Calculated properties

According to hybrid DFT (HSE06), rhombohedral ordered ZnSe0.25Te0.75 [R3m, rhombohedral] has a conduction-band effective mass of 0.14 mₑ. According to MVS, tetragonal Cs2Li2SeTe [P4mm, tetragonal] (remark: doubtful) has a conduction-band effective mass of 0.59 mₑ. According to DFT (PBEsol), tetragonal LiBeP [P4/nmm, tetragonal] (+1.5% [001] uniaxial strain, lateral dimensions fixed) has a conduction-band effective mass of 0.32 mₑ. At the AM05 level, tetragonal Cs2SeF4Cl2 [I4/m, tetragonal] (remark: doubtful) shows a conduction-band effective mass of 2.18 mₑ. At the DFT (LDA) level, monoclinic Mg3NCl2I [Pm, monoclinic] shows a conduction-band effective mass of 0.29 mₑ. According to DFT (r2SCAN), rhombohedral MgZn6Se5Te2 [R3m, rhombohedral] has a conduction-band effective mass of 0.13 mₑ. At the vdW-DF3-opt2 level, tetragonal Ga2Te2Se [I41md, tetragonal] shows a conduction-band effective mass of 0.37 mₑ. According to DFT (LDA), rhombohedral RbGaC2O6 [R-3, rhombohedral] has a conduction-band effective mass of 1.24 mₑ. According to hybrid DFT (HSE06), orthorhombic InAl5P6 [C222, orthorhombic] (remark: doubtful) has a conduction-band effective mass of 0.33 mₑ. According to DFT (PBEsol), trigonal RbAg3TeSe [P3m1, trigonal] has a conduction-band effective mass of 0.57 mₑ. At the DFT (LDA) level, tetragonal ordered Mg0.2Zn0.8S [I-4m2, tetragonal] shows a conduction-band effective mass of 0.18 mₑ. According to r2SCAN+rVV10, triclinic Ca4SnN4 [P-1, triclinic] has a conduction-band effective mass of 0.30 mₑ. At the PBEsol+SOC level, trigonal CaZn2P2 [P-3m1, trigonal] shows a conduction-band effective mass of 0.32 mₑ. At the r2SCAN+D3(BJ) level, ZrTiSnS6 [P3m1] (remark: doubtful) shows a conduction-band effective mass of 0.97 mₑ. At the DFT (r2SCAN) level, cubic Be4SO7 [F-43m, cubic] shows a conduction-band effective mass of 0.36 mₑ. According to MS2, monoclinic Sr2LaSbO6 [C2/m, monoclinic] (remark: doubtful) has a conduction-band effective mass of 0.61 mₑ. According to TASK, rhombohedral BiAlSe3 [R3m, rhombohedral] has a conduction-band effective mass of 0.34 mₑ. According to r2SCAN+D3(BJ)-ATM, Fr2NbSeI5 [I4mm] has a conduction-band effective mass of 0.99 mₑ. According to DFT (PBEsol), orthorhombic Sc2InYN4 [Cmmm, orthorhombic] has a conduction-band effective mass of 0.28 mₑ. At the HSE12s level, MgCdCuInSe4 [Cm] shows a conduction-band effective mass of 0.14 mₑ. According to WC, orthorhombic MgSiAsP [I212121, orthorhombic] has a conduction-band effective mass of 0.34 mₑ. At the PBEsol+SOC level, Sr2BiTaO6 [Fm-3m] shows a conduction-band effective mass of 0.47 mₑ. At the mTASK level, NaCd2InSe3S [Cm] shows a conduction-band effective mass of 0.26 mₑ. At the DFT (PBEsol) level, tetragonal Ba3InO4F [I4/mcm, tetragonal] shows a conduction-band effective mass of 0.44 mₑ. According to DFT (r2SCAN), Sc2GeSnO6 [R3] has a conduction-band effective mass of 0.78 mₑ. At the HLE16 level, monoclinic InGaV2O8 [C2/m, monoclinic] shows a conduction-band effective mass of 3.42 mₑ. According to DFT (PBEsol), monoclinic Ag2B2SSe3 [C2, monoclinic] has a conduction-band effective mass of 0.29 mₑ. At the DFT (PBEsol) level, tetragonal Cs3KAuCl3 [P4/mmm, tetragonal] shows a conduction-band effective mass of 0.82 mₑ. According to r2SCAN+D3(BJ), trigonal HfZrTiS6 [P312, trigonal] has a conduction-band effective mass of 0.71 mₑ. At the DFT (PBEsol) level, CsK2Ag3Sb2 [R-3m] shows a conduction-band effective mass of 0.22 mₑ. At the rVV10 level, monoclinic LiYBr4 [C2/m, monoclinic] (remark: doubtful) shows a conduction-band effective mass of 0.98 mₑ. At the DFT (PBEsol) level, Hg2SiSe4 [I-4] shows a conduction-band effective mass of 0.10 mₑ.